{"compound": "hydroxyl-covered monoclinic HfO2(-111) with OH densities of 2.3 nm⁻² (terminal) and 2.3 nm⁻² (bridging)", "system": "N atom (bonded to 2 C and Mo, and to Hf of the surface; one of 2 alike) of intact adsorbed Mo(NtBu)2(NMe2)2, surface coverage 0.57 nm⁻²", "method": "r²SCAN ΔSCF on r²SCAN+rVV10 geometries", "remark": "not checked against measurements", "shift in N 1s binding energy relative to N bonded to 2 C and Mo in the gas-phase Mo(NtBu)2(NMe2)2 molecule [eV]": -0.27, "initial-state part of the N 1s shift (relative to N bonded to 2 C and Mo in gaseous Mo(NtBu)2(NMe2)2) [eV]": 0.64, "final-state (screening) part of the N 1s shift (relative to N bonded to 2 C and Mo in gaseous Mo(NtBu)2(NMe2)2) [eV]": -0.91}